Calculated properties

* ScInN2 (R-3m): PET-MAD-S 1.6 (machine-learned potential) single-crystal elastic constant C44 90.15 GPa, ν_VRH 0.253, aggregate compressional wave velocity VP 7.275 km/s, polycrystalline shear wave velocity 4.182 km/s, θD^el 605.7 K
* tetragonal B2 Te5 (I4/m): PET-OMat-S (machine-learned potential) single-crystal elastic constant C44 12.53 GPa, ν_VRH 0.240, aggregate compressional wave velocity VP 3.010 km/s, polycrystalline shear wave velocity 1.761 km/s, θD^el 189.8 K